First-principles data

When the etch step (*O)2SiF2 + HF(g) + NH3(g) → (*O)SiF3 + *OH + NH3(g) (HF breaking the Si-O back bond, with NH3 as the proton's relay) on amorphous SiO2 (4.1 OH/nm²) (initial bond lengths at one Si site: Si–F 1.58 and 1.58 Å, Si–O 1.59 and 1.61 Å, cell area 1.45 nm²) is calculated with r2SCAN+rVV10 (remark: not checked against measurements; a proton is already shared or passed in the adsorbed state; one patch of a glass that a learned potential made; one site of one small amorphous model; the reference surface relaxed to a lower form; the surface is metastable, as it has a lower form), the ΔEco-ads of the two molecules prior to reaction (negative means binding) is -1.66 eV.

We ran r2SCAN+rVV10 on the etch step (*N)3Si(NH2) + HF(g) + H2O(g) → (*N)2SiF(NH2) + *NH + H2O(g) (HF breaking the Si-N back bond, with H2O as the proton's relay) on a-Si3N4 surface model with 4.3 NH2 sites and 4.3 NH sites per nm² (Si site with initial Si-N bond lengths of 1.72, 1.75, 1.77 and 1.77 Å, cleavage of the 1.77 Å bond, 1.16 nm² surface cell) (remark: not checked against measurements; a proton is already shared or passed in the adsorbed state; one patch of a glass that a learned potential made; one site of one small amorphous model; the surface is metastable, as it has a lower form) and found that its pre-reaction coadsorption energy of the two molecules (negative values indicate binding) is -1.65 eV.

We ran rev-vdW-DF2//r2SCAN+rVV10 on the etch step (*Ge)GeF3 + HF(g) + NH3(g) → *GeH + GeF4(g) + NH3(g) (HF breaking the last Ge-Ge back bond, with NH3 as the proton's relay; once the site has reacted with 2 HF) on (111)-oriented germanium in which every top surface atom carries one H atom (1.25 nm² surface cell) (remark: not checked against measurements) and found that its pre-reaction coadsorption energy of the two molecules (negative values indicate binding) is -1.08 eV.